Simulation summary

At the DFT (PBEsol) level, the (001) surface plane of Ag8Al (I4/mmm, tetragonal) (8.1 Å film) shows a theoretical band gap of 0.00 eV.
According to r2SCAN meta-GGA, the (100) surface plane of Ti4NbN4 (I4/m, tetragonal) (13.3 Å film) has a theoretical band gap of 0.00 eV.
According to HSE06 hybrid DFT, the (10-10) surface plane of Rb2LiCrI6 (P-3m1, trigonal) (20.5 Å film) has a theoretical band gap of 2.00 eV.
At the HSEsol level, a (10-11) film of MgPd6Ga8 (about 12 Å thick (on the ordered crystal's own axes), with Sn for the outermost Ga) shows a theoretical band gap of 0.00 eV.
According to N12, the (101) surface plane of LiLuS2 (I4_1/amd, tetragonal) (9.5 Å film) has a theoretical band gap of 2.77 eV.
At the HSE06 hybrid DFT level, the (001) surface of Ba2SnTe3 (C2/c) (13.6 Å film) shows a theoretical band gap of 2.24 eV.
At the r2SCAN+rVV10 level, the (10-10) surface plane of NiZn2Al6 (P-62m, hexagonal) (11.9 Å film) shows a theoretical band gap of 0.00 eV.
At the HSEsol level, the (110) surface plane of Ta2AuAl (P4mm, tetragonal) (4.0 Å film) shows a theoretical band gap of 0.00 eV.
At the HSE12 level, the (11-20) surface plane of Rh3Cu (P-6m2, hexagonal) (5.3 Å film) shows a theoretical band gap of 0.00 eV.
At the HISS level, a slab cut parallel to the (0001) plane of MgAg3 (about 7 Å thick, with Zn for the outermost Ag) shows a theoretical band gap of 0.00 eV.
According to vdW-DF3-opt1, the (110) surface of RuSn (Pm-3m) (18.1 Å film) has a theoretical band gap of 0.00 eV.
At the HSE06 hybrid DFT level, In3Bi3Se8 (R-3m, rhombohedral) shows a theoretical band gap of 0.00 eV.